First-principles data

YPd3Ga4 (P4/mmm), Zn substituting for Ga, 1 in 16 by SG4 (remark: doubtful: it includes the strain energy of another functional's geometry) → substitution energy 0.4 eV
tetragonal Al₄Ga₃ZnCa₂ (P-4m2), neutral Al antisite on the Ga site (4-fold site), calculated in a cell of 30 atoms by r2SCAN → average nearest-neighbor outward relaxation at the defect site 0.031 Å, maximum atomic displacement in the host lattice 0.059 Å
(11-20)-oriented rhombohedral Al₃InAs₃Sb surface (R3m), d_slab = 8.4 Å by PBEsol → CBM depth below vacuum 4.2 eV
CaYS2, (110) film, about 11 Å thick ({100} on the underlying cubic axes) by SOGGA (remark: doubtful) → work function Φ 2.2 eV
rhombohedral Ni₂PtCo₄ (R3m) by EAM (force field) → polycrystalline shear modulus in the Voigt-Reuss-Hill approximation 61.41 GPa, Young's modulus E in the Hill approximation 165.1 GPa, single-crystal elastic constant C11 276.0 GPa, single-crystal elastic constant C12 134.8 GPa, single-crystal elastic constant C13 115.8 GPa, single-crystal elastic constant C33 307.3 GPa
orthorhombic PbO (plumbous oxide) (Pnma) by rev-vdW-DF2 (remark: doubtful) → electron effective mass m* 0.28 mₑ
cubic Mg₂Sr₆N (Fm-3m), neutral Sr antisite on the Mg site, 36-atom cell, chemical potentials of the pure elements by HSE06 (remark: doubtful: it includes the strain energy of another functional's geometry) → formation enthalpy 0.8 eV
(001)-oriented tetragonal Ni₄Co₄Fe surface (I4/mmm), d_slab = 3.5 Å by HSE06 → magnetic moment 1.6 μB/atom
(100)-oriented monoclinic Pt₅Rh₅Nb₂ surface (C2/m), d_slab = 5.2 Å by PBEsol → work function Φ 4.8 eV
(11-20)-oriented rhombohedral Al₃Cu₂Ag₃ surface (R3m), d_slab = 4.2 Å by HSE06 → calculated bandgap energy 0.0 eV
Ni3ZnSi2 (P6/mmm) by r2SCAN → a 4.912 Å, cell parameter along the c axis 3.692 Å
trigonal Pt₂Nb₃Ti₄ (P-3m1) by PBEsol → single-crystal elastic constant C33 285.6 GPa, single-crystal elastic constant C44 97.84 GPa, Poisson's ratio (Hill) 0.298, vL (polycrystal) 5.498 km/s, polycrystalline shear wave velocity 2.950 km/s, ΘD (elastic) 390.7 K